Simulation summary

tetragonal Mo2IrCo (P4/mmm) by PBEsol → elastic constant C13 224.6 GPa, elastic constant C33 507.2 GPa, elastic constant C44 205.0 GPa, Poisson's ratio (Hill average) 0.283, longitudinal speed of sound in a polycrystal 6.200 km/s, transverse speed of sound in a polycrystal 3.412 km/s
In2GaPAs2 (I-4m2) by r2SCAN → elastic constant C13 49.27 GPa, elastic constant C33 99.53 GPa, elastic constant C44 46.25 GPa, Poisson's ratio (Hill average) 0.268, Vickers hardness (empirical estimate) 5.411 GPa, longitudinal speed of sound in a polycrystal 4.667 km/s
tetragonal CsSrP (P4/nmm) by r2SCAN → elastic constant C13 14.06 GPa, elastic constant C33 35.34 GPa, elastic constant C44 4.37 GPa, Poisson's ratio (Hill average) 0.309, longitudinal speed of sound in a polycrystal 3.037 km/s, transverse speed of sound in a polycrystal 1.597 km/s
ZnTiGa2 (P4/mmm) by WC → elastic constant C13 69.65 GPa, elastic constant C33 223.5 GPa, elastic constant C44 76.96 GPa, Poisson's ratio (Hill average) 0.230, longitudinal speed of sound in a polycrystal 5.590 km/s, transverse speed of sound in a polycrystal 3.312 km/s
Ca3BeN2O (P4/mmm) by r2SCAN → elastic constant C13 49.17 GPa, elastic constant C33 227.0 GPa, elastic constant C44 28.32 GPa, Poisson's ratio (Hill average) 0.280, longitudinal speed of sound in a polycrystal 7.609 km/s, transverse speed of sound in a polycrystal 4.204 km/s
rhombohedral InAlTe2 (R-3m) by r2SCAN → elastic constant C13 26.86 GPa, elastic constant C33 40.28 GPa, elastic constant C44 22.50 GPa, Poisson's ratio (Hill average) 0.288, longitudinal speed of sound in a polycrystal 3.300 km/s, transverse speed of sound in a polycrystal 1.799 km/s
LiSr2AuO4 (P4/mmm) by vdW-DF2 → elastic constant C13 27.64 GPa, elastic constant C33 150.5 GPa, elastic constant C44 31.25 GPa, Poisson's ratio (Hill average) 0.304, longitudinal speed of sound in a polycrystal 4.702 km/s, transverse speed of sound in a polycrystal 2.497 km/s
TiRu2Ni (P4/mmm), on the lattice of WRu2Ni by PBEsol → elastic constant C13 207.5 GPa, elastic constant C33 281.4 GPa, elastic constant C44 157.9 GPa, largest spin moment on one atom 0.000 μB, Poisson's ratio (Hill average) 0.310, longitudinal speed of sound in a polycrystal 6.171 km/s
rhombohedral Sr2CoAl (R3m), constrained to the Sr2PdAl lattice by r2SCAN → elastic constant C13 5.62 GPa, elastic constant C33 20.58 GPa, elastic constant C44 4.72 GPa, Poisson's ratio (Hill average) 0.297, longitudinal speed of sound in a polycrystal 2.872 km/s, transverse speed of sound in a polycrystal 1.542 km/s
rhombohedral PbB2ZrO6 (R-3) by PBEsol → elastic constant C13 82.35 GPa, elastic constant C33 106.9 GPa, elastic constant C44 35.73 GPa, Poisson's ratio (Hill average) 0.321, longitudinal speed of sound in a polycrystal 5.549 km/s, transverse speed of sound in a polycrystal 2.850 km/s
CrCoGe (P-62m) by r2SCAN (remark: doubtful: it relaxed to a cell whose proportions differ from the given one's by over 8%) → elastic constant C13 137.1 GPa, elastic constant C33 154.6 GPa, elastic constant C44 115.7 GPa, largest spin moment on one atom 3.008 μB, Poisson's ratio (Hill average) 0.308, longitudinal speed of sound in a polycrystal 5.611 km/s
Sc2Co9Ga (P4/mmm) by PBEsol → elastic constant C13 171.7 GPa, elastic constant C33 203.9 GPa, elastic constant C44 85.17 GPa, largest spin moment on one atom 1.616 μB, Poisson's ratio (Hill average) 0.374, longitudinal speed of sound in a polycrystal 5.542 km/s